Q: What does RPBE//rev-vdW-DF2 give for breakdown of Rh(CH2CHCH2)3* into Rh(CH2CHCH2)2* and CH2CHCH2* on an Rh(111) surface carrying a preadsorbed O layer of 10.2 atoms per nm² (surface cell area 1.57 nm²) (remark: the path may rise further; any barrier to entering the layer is left out; only an estimate, as no saddle converged)?
A: The energy of the activated complex relative to the reactant in the gas phase is 0.65 eV.

Q: What does B2GP-PLYP-D3(BJ)//ωB97X-D3(BJ) give for the SiF2 + I⁻ channel of DEA to gaseous SiF2I (remark: not checked against measurements)?
A: The thermodynamic threshold energy at 0 K is -1.72 eV.

Q: What does TASK on r2SCAN geometries give for In2O3 (Ia-3) with Si on 3.12% of the In sites (9.5×10²⁰ cm⁻³) (periodic array of neutral dopants, site beside 6 O, at the undoped r2SCAN lattice, site symmetry -3, no spin-orbit coupling) (remark: not checked against measurements; another form is close in energy, and other methods may prefer it)?
A: The Fermi velocity relative to that of the undoped band, corrected for supercell zone folding is 0.98, the retained spectral weight (unfolded band, Fermi surface) is 97 %, the projection of the band onto Si atoms at the Fermi surface is 0.8 % and the percentage contribution of the replaced atom to the undoped band at the Fermi level is 1.7 %.

Task: estimate the DFT-r2SCAN result for the Al_i defect in diamond cubic silicon (charge state +1) (remark: such values missed their lab check; one k-point can split like atoms by about 0.3 eV; the frozen core may make Si's shifts 10 to 20% too large).
Answer: initial-state E_B(defective) − E_B(pristine) for Si 2p, averaged over 4 atoms 2.5 Å from the defect center 0.75 eV, initial-state E_B(defective) − E_B(pristine) for Si 2p, averaged over 6 atoms 2.8 Å from the defect center 0.64 eV and initial-state E_B(defective) − E_B(pristine) for Si 2p, averaged over 5 atoms 4.5 Å from the defect center 0.31 eV

Task: estimate the transition-state theory on HSE06-D3(BJ)//r2SCAN+rVV10 result for the reaction O-H* + MoCp2H2 → O-MoH2(C5H5)* + CpH (with that O pulled off the surface; MoCp2H2 = bis(cyclopentadienyl)dihydridomolybdenum) on Cu2O(100) slab with 5.6 bridge-bonded OH per nm² (native Cu oxide model) (10 Pa gas pressure, 1.43 nm² cell) (remark: r2SCAN+rVV10 missed its lab check on sticking probabilities; its electronic state is in doubt; other bonds change too; with estimated vibrations).
Answer: log₁₀ of the net reaction rate per surface site (s⁻¹) at 150 °C, side reactions ignored -14.2, log₁₀ of the net reaction rate per surface site (s⁻¹) at 250 °C, side reactions ignored -11.5, log₁₀ of the net reaction rate per surface site (s⁻¹) at 350 °C, side reactions ignored -9.8 and log₁₀ of the net reaction rate per surface site (s⁻¹) at 450 °C, side reactions ignored -8.6

Task: estimate the LAK + Boltzmann transport with a constant relaxation time result for CaNi2P2 (space group I4/mmm) (r2SCAN structure) (remark: the same calculation in r2SCAN missed its lab check on Hall coefficients for a constant mean free path).
Answer: ordinary R_H (B ∥ a, B → 0, 295 K) -0.480 ×10⁻¹⁰ m³/C, ordinary Hall resistivity per unit field ρ_H/B at 295 K for weak B along c (negative for electron-like conduction) 0.387 ×10⁻¹⁰ m³/C and directionally averaged low-field Hall coefficient R_0 at T = 295 K -0.191 ×10⁻¹⁰ m³/C

Task: estimate the r2SCAN-D4//ωB97X-D3(BJ) result for the gas-phase dissociative ionization e⁻ + CH2=NH → HCNH⁺ + H + 2 e⁻ (parent molecule: methanimine).
Answer: thermodynamic threshold energy at 0 K 11.17 eV

Task: estimate the DFT-r2SCAN result for a Zn atom (bonded to 5 O; 3.33 Å from the defect) at an O vacancy holding one H (charge -1; as H on metal; the missing O was bonded to 2 In and 1 Zn; nearest metals In at 1.7 Å, In at 2.1 Å, Zn at 2.1 Å, In at 3.4 Å and In at 3.5 Å) in amorphous indium gallium zinc oxide with an atomic ratio of In:Ga:Zn = 4:2:3 (remark: not checked against measurements; a learned potential made the glass; metals trap two of the electrons, and in HSE06 such forms are almost never as stable as charge +1; without the cell's charged background, about 0.2 eV higher per unit of positive charge; with the core hole its sign may differ).
Answer: initial-state contribution to the Zn 1s binding energy shift from the average over Zn atoms in the defect-free film -0.06 eV and initial-state zinc 1s core-electron binding energy minus that of the same atom without the defect 0.04 eV

Task: estimate the HSE06 on r2SCAN geometries result for a primary knock-on silicon atom in silicon nitride (Si3N4) (β-Si3N4 structure, PKA coordinated by 4 N, 182-atom supercell, 0 K, recoil direction ~3° from [10-10] and 51° from the direction to a bonded neighbor, impact parameter 1.1 Å with the Si atom 2.8 Å ahead, single trajectory at a PKA energy of 35.7 eV) (remark: not checked against measurements).
Answer: excess potential energy ΔE_pot over the pristine lattice at the trajectory's highest-energy snapshot 28.18 eV

Task: estimate the ωB97M-V/C-PCM//B3LYP-D4 with no outer waters and a literature proton hydration energy result for the aqueous half-reaction [Ru(NH2OH)(H2O)5]³⁺ + e⁻ ⇌ [Ru(NH2OH)(H2O)5]²⁺ (ligand, in any protonation state: hydroxylamine) (remark: the same calculation in ωB97M-V/SMD missed its lab check).
Answer: standard potential E° vs. SHE 1.68 V

Q: What does PBE0-D3(BJ) give for gaseous AgBr?
A: The molecular dipole moment is 5.42 D, the HOMO level is -7.22 eV, the computed E_gap (HOMO-LUMO) is 4.10 eV, the zero-point vibrational energy (ZPVE) is 1.4 kJ/mol, the S⦵(298 K) is 257 J/(mol K) and the harmonic frequency of the strongest IR band is 242 cm⁻¹.

Task: estimate the RPBE//rev-vdW-DF2 result for CCCHO* → HCO* + C2* on Mo(110) (remark: not checked against measurements).
Answer: energy change of the surface reaction, each species adsorbed on its own -0.44 eV

Task: estimate the r2SCAN on HSE06 geometries result for a Vac_C-As_Si pair in 4H-silicon carbide (4H polytype, charge 0, spin 1/2, on the hexagonal site of Si and the quasi-cubic site of C, about Cs symmetry, nucleus: C with 4 Si at 1.88 to 1.89 Å, 1.88 Å from the atom with the most spin) (remark: in a test radical the isotropic part was over 25% off the all-electron value).
Answer: A_iso(¹³C) 36.8 MHz and ¹³C anisotropic hyperfine parameter b (A∥ = a + 2b) 3.97 MHz

Task: estimate the r2SCAN on r2SCAN+rVV10 geometries result for a surface Ge atom (bonded to 3 Ge, and to C of the adsorbate; 0.4 Å below the adsorbate-free surface's top heavy atom) beside reacted InMe3 (split into C2H6In (on Ge) and CH3 (on Ge)) on adsorbate-free Ge(100) with buckled Ge-Ge dimers in a p(2×2) arrangement (adsorption density 0.78 nm⁻²) (remark: other products may be lower).
Answer: Bader effective charge of germanium in the ground state 0.40 e and net Bader charge of the core-ionized germanium atom, core-hole charge included 0.07 e

Q: What does r2SCAN on r2SCAN+rVV10 geometries give for a freestanding (-111)-oriented monoclinic HfO2 (P21/c) thin film with a thickness of 6 cation layers (bare, doped with 1 Zr for Hf per 44 Å² cell, dopants in the outermost cation layer) (remark: the same calculation in r2SCAN+rVV10 missed its lab check)?
A: The segregation energy from the film's middle (negative if favorable) is -0.151 eV per Zr.

Q: What does r2SCAN on HSE06 geometries give for a Vac_Ga-F_N pair in wurtzite gallium nitride (space group No. 186) (charge +2, spin 3/2, about Cs symmetry, nucleus: N with 4 Ga at 1.94 to 1.96 Å, 2.98 Å from the atom with the most spin, mean of 2 alike) (remark: a state with opposed spins is lower; the ground state is unsure)?
A: The ¹⁴N nuclear quadrupole coupling constant is 0.19 MHz and the Voronoi spin population of the atom is 0.052 electrons.